Simulation summary

## wurtzite ZnTe (space group P63mc), Sc substituting for Zn, 1 in 18
PBEsol results
substitution energy: -0.15 eV

## Pd9AgSn2 (space group P4/mmm, #123), neutral C at an interstitial site, periodic cell with 24 atoms
HSE06 results
N(E) within ~0.4 eV of E_F: 0.305 states/eV per atom